Rb2K3Ba3 (Pmma), neutral Rb vacancy (14-fold site), 32-atom cell; DFT (PBEsol); density of states within about 0.4 eV of the Fermi level 1.224 states/eV per atom
beta-InGaO₃; r2SCAN0; theoretical widest gap near the Fermi level 4.576 eV; theoretical gap between filled and empty levels 4.576 eV; vs lab value: band gap = 3.3 eV (β-Ga2O3 type, approximate)
monoclinic Mg₂Cd₂CaZnO₆ (Cm); SevenNet-0 (machine-learned potential); volume 14.7 Å³/atom
tetragonal zirconium oxide (P4₂/nmc); DFT (PBEsol); mean electronic relative permittivity 5.595; long-wavelength refractive index (mean over directions) 2.365; birefringence (extraordinary less ordinary index) -0.126; vs lab value: electronic permittivity = 4.9 (tetragonal, orientation average); ZrO2 (baddeleyite, P21/c): size of the birefringence = 0.07 (greatest minus least index); ZrO2 (tetragonal, P42/nmc): refractive index = 2.05 (film, visible region, approximate)
hexagonal hafnium disulphide (P6₃/mmc), atomically thin sheet, 4-layer stack; DFT (PBEsol); theoretical smallest direct gap 0.953 eV
orthorhombic Pt₂GeSi (Pmn2₁), (100) face, t_film = 7.2 Å; revPBE (remark: doubtful: it includes the strain energy of another functional's geometry); surface energy 1.21 J/m2
monoclinic Cd₂HgZn₂Te₅ (Cm); r2SCAN meta-GGA; mean distance from Cd to its 4 nearest neighbours 2.825 Å; mean distance from Hg to its 4 nearest neighbours 2.835 Å
tetragonal LaAuAl₃ (I4mm), (100) face, t_film = 6.6 Å; DFT (PBE); density of states within about 0.2 eV of the Fermi level 0.582 states/eV per atom
Pb2Sn2I3Br5, sheet; DFT (PBEsol) (remark: doubtful: the cells may differ in a second way, such as a distortion that only some of them made, so their differences needn't come from the stated change); ionization energy 6.21 eV
Zr2TiNbSi4 (Pm); DFT (PBE); density of states within about 0.4 eV of the Fermi level 0.427 states/eV per atom
SiGe (P3m1), (11-20) surface, 4.0 Å film, hydrogen-capped; RPBE (remark: doubtful: it includes the strain energy of another functional's geometry); surface energy relative to the bulk and H2 molecules 0.085 J/m²
L12 Cu₃Au (Pm3̄m); DFT (PBEsol); density of states within about 0.4 eV of the Fermi level 0.295 states/eV per atom
tetragonal Na₂CdSnTe₄ (I4̄2m), (100) face, t_film = 8.2 Å; DFT-LDA; ionization energy 5.61 eV
hexagonal hafnium(IV) selenide (P6₃/mmc), atomically thin sheet, 4-layer stack; PBE+D3(BJ); electron affinity 5.64 eV
Bi2O2Se (I4/mmm), (101) surface, 3.7 Å film; DFT (PBEsol); mean distance to the nearest neighbour 2.282 Å; distance between the film's outermost nuclei 1.976 Å; shortest distance between two atoms 2.121 Å
trigonal InGa₂Al₃N₆ (P3m1), neutral In(Al) center (site 1 of 3), 36-atom simulation cell; DFT (PBEsol); mean outward shift of the defect site's first shell of neighbours 0.202 Å; largest shift of a host atom 0.207 Å